Within r2SCAN+D3(BJ), neutral Sn on the Bi site in SnBi2PbO6 in R-3, No. 148 (supercell size: 40 atoms) is found to have a calculated energy gap between occupied and unoccupied states of 0.000 eV.

Cl substituting for Se (site 1 of 5) in W3MoS3Se5 in P3m1 (1 in 15) was studied in rev-vdW-DF2, where its a-axis length equals 3.244 Å, its unit-cell parameter c equals 25.57 Å, its mean dopant-site bond length (CN = 3) equals 2.509 Å and its change in average atomic volume equals -0.676 %.

ZnNi2V in Cmmm, No. 65 was studied in r²SCAN, where its elastic Debye temperature θD equals 482.9 K.

Within SCAN+rVV10, a chalcopyrite SnCdSb2(110) slab (slab thickness = 4.6 Å) is found to have a calculated energy gap of 0.68 eV.